| Crystal | Symmetry | Case | Theory | Remark | Calculated band gap [eV] | observed |
|---|---|---|---|---|---|---|
| ZnCu2GeTe4 | I-4 | biaxially strained by -1.5% in the (001) plane | optPBE-vdW | - | 0.00 | - |
| RbTlS | P3m1 | - | DFT-HSE06 | - | 2.17 | - |
| Sc2InY2N5 | C2/m | - | HISS | - | 2.31 | - |
| Ni4VNb3 | I4mm | - | DFT-HSE06 | - | 0.00 | - |
| Co2Mo | Cmcm | P = 5 GPa | HISS+SOC | - | 0.00 | - |
| ZrScP | P4/nmm | - | DFT-PBEsol | - | 0.00 | - |
| AlSb | Pa-3 | - | AM05 | doubtful: the gap is so narrow that the bands may be crossed or inverted | 0.03 | AlSb (zincblende, F-43m): band gap 1.6 eV (0 K) |
| InAlSe3 | C2/m | at 6 GPa | r2SCAN0 | - | 1.86 | - |